DFT results

Formula	Space group	Case	Functional	Remark	Result	experiment
HgS4Zn3	R3m	-	PBEsol	doubtful	static k value 11.6	-
Ca3F2Sn	Cmcm	-	WC	-	atomic volume 22.5 Å³ per atom	-
AlNaSe2	R-3m	-	PBEsol+D3	-	electron effective mass m* 0.34 m0	-
CoFe2Sn3	Cmmm	-	HSE06	-	average DOS within approximately ±0.2 eV of the Fermi level 0.328 states/eV per atom; near-E_F spin polarization 4.12 %; maximum site-projected spin moment 3.076 μ_B	-
MoSe2Te6V3	P3m1	-	r2SCAN+rVV10	-	magnetization M 0.26 Bohr magnetons per atom	-
Sc5Y3N8	P4mm	-	PET-MAD-S 1.6 (machine-learned potential)	without LO-TO splitting	highest optical phonon frequency at Γ 611 cm-1	-
double perovskite Ba2LuO6Sb	-	-	optB88-vdW	-	calculated direct gap E_g,dir 3.354 eV	-
FeNaS3	R-3	(0001) biaxial strain, ε = +2%	WC	-	atomic volume 19.2 Å³ per atom	-
Nb3V3C5N	P4/mmm	-	PBEsol	-	ΔH_f -0.60 eV per atom	-
CrN3Sc2	C2/m	-	r2SCAN	-	magnetization M 0.00 Bohr magnetons per atom	-
MoTa5	C2/m	-	HSE06	without LO-TO splitting	highest optical phonon frequency at Γ 220 cm-1	-
InGa3P2As2	Cm	-	PBEsol	-	lowest optical phonon frequency at Γ (imaginary shown as negative) 57.07 cm-1	-
AlNaSSe	C2	-	PBEsol	-	Voigt–Reuss–Hill shear modulus 13.59 GPa; Hill-averaged Young's modulus 33.82 GPa; maximum phonon frequency at Γ (simulation cell) 474.3 cm-1; E_mix (ref. NaAlSe2 and NaAlS2, both C2/c) 5.698 meV per atom; Poisson's ratio (Hill) 0.244; longitudinal acoustic velocity (polycrystalline average) 3.704 km s⁻¹	-
I3K2Na	I4/mmm	-	SCAN	doubtful: it includes the strain energy of another functional's geometry	ΔH_f -1.72 eV per atom	-
S2Se4TaW2	P3m1	-	r2SCAN+rVV10	-	ΔH_f -0.63 eV per atom	-
W2TiMoSe8	Pmm2	+1.5% shear strain between [010] and [100]	rVV10	-	average DOS within approximately ±0.4 eV of the Fermi level 0.376 states/eV per atom; elastic strain energy 0.167 meV per atom; shear stress component 0.164 GPa	-
C2KNaPd	P3m1	-	MACE-MPA-0 (machine-learned potential)	-	elastic stiffness c11 36.54 GPa; elastic stiffness c12 24.05 GPa; elastic stiffness c13 14.45 GPa; elastic stiffness c33 282.9 GPa; elastic stiffness c44 2.42 GPa	-
CaF2	Fm-3m	-	TASK	-	calculated band gap 10.52 eV	band gap = 12.6 eV
Ca4Se3Te	R-3m	-	r2SCAN+D3(BJ)-ATM+SOC	-	direction-averaged hole mass m_h (harmonic mean) 0.467 m0	-
Se7Y4Zn	Cm	-	r2SCAN	-	average high-frequency dielectric constant 7.866; n_∞ (orientational average) 2.805	-
Al2CoY	Cmcm	ε_[100] = +1.5%, uniaxial	HISS	without LO-TO splitting	highest optical phonon frequency at Γ 349 cm-1	-
Se3TeTiW	P3m1	(0001) biaxial strain, ε = -4.5%	rVV10	-	cell parameter a 3.307 Å; unit-cell edge length c 27.61 Å; ρ 7.575 g/cm³; average nearest-neighbour interatomic distance 2.623 Å; shortest Te nearest-neighbour distance 2.811 Å; maximum first-shell Te–neighbour separation r_max 2.822 Å	-
Ag2BaSn2	I4/mmm	-	SevenNet-l3i5 (machine-learned potential)	-	lowest optical phonon frequency at Γ (imaginary shown as negative) -36.16 cm-1	-
LuTiSn	P4/nmm	-	r2SCAN+SOC	-	atomic volume 22.9 Å³ per atom	-
Sc3Pt2Ga	P4/mmm	-	vdW-DF-C09	-	atomic volume 17.5 Å³ per atom	-
Au3GeSr2	R-3m	-	MACE-MPA-0 (machine-learned potential)	-	atomic volume 23.4 Å³ per atom	-
ScZrN	P3m1	-	r2SCAN-L	-	ΔH_f -1.31 eV per atom	-
CoCu3Ti4	P4mm	-	LAK	-	average DOS within approximately ±0.2 eV of the Fermi level 0.739 states/eV per atom	-
AuCN	P6mm	-	optB88-vdW	-	lowest optical phonon frequency at Γ (imaginary shown as negative) 221.1 cm-1	-
Zr5TaSi4	P4/m	-	r2SCAN	-	ΔH_f -0.90 eV per atom	-
LiNbO3-type MgO3Ti	-	ε_[11-20] = +1%, uniaxial	r2SCAN+D3(BJ)-ATM	-	average high-frequency dielectric constant 4.695; n_∞ (orientational average) 2.167	unstrained MgO3Ti (geikielite (hexagonal), R-3): refractive index = 2.19 (mean index)
GaInSc2Sr2	Imma	-	LDA (VWN)	-	average DOS within approximately ±0.4 eV of the Fermi level 0.774 states/eV per atom	-